Simulation summary

Crystal  Case  Functional  Remark  O 1s binding energy shift in the initial-state approximation, relative to the O mean in the pristine film [eV]  O 1s binding energy shift without final-state effects, relative to the same atom in the absence of the defect [eV]
a-InGaZnO4 (cooling rate 3 K/ps)  O atom (bonded to 2 In, 1 Ga and 1 Zn; 3.31 Å from the defect) at interstitial H (charge -1; as H on metal; nearest metals Zn at 1.6 Å, In at 1.8 Å, In at 3.4 Å, In at 3.4 Å and Zn at 3.4 Å)  DFT (r2SCAN)  not checked against measurements; a learned potential made the glass; usually not the lowest form at this charge; includes a lasting rearrangement of the glass; without the cell's charged background, about 0.2 eV higher per unit of positive charge; with the core hole its sign may differ  0.06  0.26